First-principles data

At the an optimally tuned hybrid (PBE-based) level, trigonal Sc4Y2O9 (P-3c1) shows a tuned share of exact exchange at short range of 27.1 % and a spread of the Wannier function that it's tuned on of 1.14 Å². According to r2SCAN+rVV10, Na2HgSiTe4 (C2) has a bulk modulus of 20 GPa. According to r2SCAN+rVV10, orthorhombic Hg2MgSe2S (Cmc21) (remark: without LO-TO splitting) has a highest zone-center phonon of 362 cm-1. According to r²SCAN, a (103) slab of tetragonal HgLa2O2S2 (P42/nmc) (remark: perhaps lowered by a distortion) has a surface energy of 0.5 J/m2. At the r²SCAN level, cubic Hf3YN4 (Pm-3m) shows a volume of 12 Å³/atom. According to r²SCAN, orthorhombic Pt5Ni (Cmmm) has an energy of the cheapest swap of two unlike atoms of 0.17 eV. According to r2SCAN+rVV10, zinc-blende ZnSe has a binding energy of a hydrogen-like donor of 20.8 meV, an orbital radius of a hydrogen-like donor of 37.1 Å and a static permittivity that screens a point charge of 9.3. At the r²SCAN level, tetragonal NiLaAsO (P4/nmm) shows a bulk modulus of 95 GPa. According to r2SCAN, against HSE06's band edges, interstitial cobalt in rhombohedral SnLa3O6 (R-3) has a defect's donor level, below the conduction-band bottom of 1.55 eV, a defect's acceptor level, above the valence-band top of 2.12 eV and a defect's deepest level, from the nearer band edge of 1.55 eV. At the r²SCAN level, cubic Zn2RuSc (Fm-3m) shows a density of 7.61 g/cm³, an energy above competing phases of 165 meV/atom, a cohesive energy of 3.59 eV/atom and a states at Fermi level of 1.04 per eV per atom. At the r²SCAN level, trigonal SnGe3O8 (P3221) shows a shear modulus of 18 GPa and a Young's modulus of 46 GPa. At the G0W0@r2SCAN (with r2SCAN's spin-orbit coupling added) level, K2HgO2 (I4/mmm) shows a computed least direct gap by G0W0 with spin-orbit coupling of 4.50 eV and a computed excess of the least direct gap over the band gap by G0W0 with spin-orbit coupling of 0.32 eV. At the r²SCAN level, monoclinic SnCaGeO5 (C2/c) shows a volume of 13 Å³/atom. According to r²SCAN, orthorhombic CoHfGe (Pnma) has a mean energy of a set of vacancies of 2.18 eV. At the HSE level, gamma-sodium molybdate shows a magnetic moment of 0.0 μB/atom. At the r²SCAN level, a (10-10) slab of hexagonal BaLiP (P63/mmc) shows a surface energy of 0.6 J/m2.